Within HSE06, Pd substituting for Ag (site 1 of 2) in Ba2Ag in P31m (1 in 9) is found to have a density of states N(E) averaged over approximately EF ± 0.4 eV of 0.931 states/eV per atom. Within LDA, CsRbTe3 in Cmc21 is found to have a hole effective mass (harmonic mean over directions) of 1.136 m0. A ruthenium-for-tantalum substitution (6-fold site) in orthorhombic H1 Li1 O7 Sr1 Ta2 in Ama2 (25% Ru) was studied in PBEsol+DMFT, where its largest persistent d-electron local moment in the paramagnet equals 2.314 Bohr magnetons and its max. instantaneous d moment equals 2.637 Bohr magnetons. The neutral lead vacancy (site 1 of 4) in monoclinic Pb4 Se2 Sn1 Te3 in Cm (30-atom cell) was studied in r2SCAN, where its mean outward relaxation of the nearest neighbours around the defect equals 0.037 angstrom and its maximum host-atom displacement equals 0.434 angstrom. The (11-20) surface of CaLaAsSe in R3m (10.7 Å film) was studied in HISS, where its electron affinity χ equals 2.85 eV. Within PBEsol, a neutral Nb vacancy in Ta7NbN4 in P3m1 (48-atom cell, from the pure elements) is found to have a ΔEf of 3.07 eV. A neutral Mg vacancy (site 2 of 2) in MgCd2S3 in Cm (36-atom cell, from the pure elements) was studied in AM05 (remark: doubtful: it includes the strain energy of another functional's geometry), where its ΔEf equals 5.76 eV. monoclinic Cd1 Li2 Se2 Si1 Te2 in C2 was studied in HSE06, where its Hill shear modulus equals 15.01 GPa, its polycrystalline Young's modulus (Hill) equals 39.13 GPa, its alloy formation enthalpy from the I-42m parent compounds Li2CdSiSe4 and Li2CdSiTe4 equals 5.946 meV/atom, its polycrystalline Poisson's ratio ν (Hill average) equals 0.304, its longitudinal wave speed cL in a polycrystal equals 3.491 km s⁻¹ and its polycrystalline transverse sound velocity equals 1.853 km s⁻¹.